Calculated properties

Q: What does DFT-LDA give for MgZn<sub>3</sub>W<sub>4</sub>O<sub>16</sub> (#3) (remark: doubtful: it includes the strain energy of another functional's geometry)?
A: The ΔE<sub>f</sub> is -2.41 eV/atom.

Q: What does DFT (PBEsol) give for LiMgBi (P63mc)?
A: The Hill-averaged shear modulus G<sub>H</sub> is 11.91 GPa, the Young's modulus (Voigt–Reuss–Hill average) is 31.52 GPa, the stiffness matrix element C11 is 55.11 GPa, the stiffness matrix element C12 is 33.55 GPa, the stiffness matrix element C13 is 17.08 GPa and the stiffness matrix element C33 is 35.45 GPa.

Q: What does hybrid DFT (HSE06) give for NaLiCdTiO<sub>4</sub> (#82) (+3% equibiaxial strain in (001))?
A: The calculated E<sub>g</sub> is 4.41 eV.

Task: estimate the PET-OMAD-S (machine-learned potential) result for TaZr<sub>3</sub>C<sub>2</sub>N<sub>2</sub> (#65) (remark: without LO-TO splitting).
Answer: top zone-centre optical mode 640 cm⁻¹

Q: What does DFT (PBEsol) give for In<sub>4</sub>Ga<sub>2</sub>N<sub>5</sub>As (#156)?
A: The K<sub>0</sub> is 118 GPa.

Q: What does DFT (r2SCAN) give for Hf<sub>2</sub>Ti<sub>2</sub>CN (#65)?
A: The intrinsic resistivity at 300 K is 28.1 μΩ-cm.

Q: What does DFT-LDA give for HfTiZnCu (P4mm)?
A: The ΔE<sub>f</sub> is -0.14 eV/atom.

Q: What does HISS give for NbSn<sub>3</sub>S<sub>8</sub> (#164)?
A: The electronic DOS in a window of about ±0.4 eV centered on the Fermi energy is 0.250 states/eV per atom.

Q: What does PBEsol+SOC give for FeCo<sub>4</sub>Pd (#10)?
A: The total magnetic moment per atom is 1.63 μB per atom.

Task: estimate the DFT (r2SCAN) result for Au<sub>4</sub>CuIn (#156).
Answer: electronic DOS in a window of about ±0.2 eV centered on the Fermi energy 0.264 states/eV per atom, direction-averaged Drude plasma frequency 6.731 eV, basal-plane Drude plasma energy ħω_p 6.659 eV, free-carrier plasma energy in the c direction 6.872 eV, direction-averaged ρλ 12.07 10⁻¹⁶ Ω m² and resistivity–mean free path product in the basal plane 11.50 10⁻¹⁶ Ω m²

Task: estimate the DFT (r2SCAN) result for Mg<sub>4</sub>AsPN<sub>6</sub> (#8).
Answer: CBM effective mass 0.34 m₀

Task: estimate the DFT (PBEsol) result for MgCdGe<sub>2</sub>P<sub>3</sub>As (#1).
Answer: K<sub>0</sub> 68 GPa

Q: What does hybrid DFT (HSE06) give for BaSr2SnN (P4/mmm)?
A: The lowest optical phonon frequency at Γ (imaginary shown as negative) is 62.47 cm⁻¹.

Q: What does WC give for SrZn<sub>2</sub>P<sub>4</sub> (#139)?
A: The electronic DOS in a window of about ±0.2 eV centered on the Fermi energy is 0.287 states/eV per atom.

Q: What does DFT (r2SCAN) give for CoFe<sub>8</sub> (#139)?
A: The calculated density is 9.408 g/cm³, the ⟨d<sub>NN</sub>⟩ is 2.401 angstrom, the a-axis lattice constant is 7.231 angstrom, the c is 3.414 angstrom and the avg. NN distance at the Fe site (12 neighbors) is 2.411 angstrom.

Task: estimate the SevenNet-l3i5 (machine-learned potential) result for Ga<sub>5</sub>Al<sub>2</sub>As<sub>4</sub>Sb<sub>3</sub> (#160).
Answer: V/N 26.2 Å³ per atom

Q: What does r²SCAN+SOC give for InGaY4P6 (Cm) (remark: doubtful: it includes the strain energy of another functional's geometry)?
A: The ΔE<sub>f</sub> is -1.06 eV/atom.

Q: What does hybrid DFT (HSE06) give for ordered PbSe<sub>0.25</sub>Te<sub>0.75</sub> (#65)?
A: The ΔE<sub>f</sub> is -0.49 eV/atom.

Q: What does DFT-LDA give for Cu<sub>2</sub>HfP<sub>2</sub> (#164)?
A: The ΔE<sub>f</sub> is -0.69 eV/atom.

Task: estimate the HISS result for AlYZn<sub>4</sub> (#191).
Answer: V/N 17.7 Å³ per atom

Q: What does MS-B86bl give for Nb<sub>4</sub>InGeN<sub>2</sub> (#187)?
A: The electronic DOS in a window of about ±0.2 eV centered on the Fermi energy is 0.460 states/eV per atom.

Task: estimate the OFR2 result for CaCu<sub>2</sub>Sn<sub>2</sub> (#12).
Answer: electronic DOS in a window of about ±0.2 eV centered on the Fermi energy 0.367 states/eV per atom

Q: What does DFT (r2SCAN) give for NaCaLuH<sub>6</sub> (#174) (-0.5% equibiaxial strain in (0001))?
A: The static dielectric constant κ is 11.6.

Q: What does DFT (r2SCAN) give for zincblende cobalt mononitride (-3% [110] uniaxial strain) (remark: without LO-TO splitting)?
A: The top zone-centre optical mode is 654 cm⁻¹.